Calculated properties

With WC, we obtain for the CdGeN2 (11-20) surface (space group P3m1) (film 6.6 angstroms in thickness) (remark: doubtful: it includes the strain energy of another functional's geometry) a surface energy per unit area of 0.79 J/m2.